crystal & space group & method & remark & energy of mixing from Mo3ReS4Te4 and Ta3ReS4Te4 in the Pm structure [meV/atom] \\
\hline
Ta2MoReS4Te4 & Pm & SevenNet-0 (machine-learned potential) & doubtful: it includes the strain energy of another functional's geometry & 0.795 \\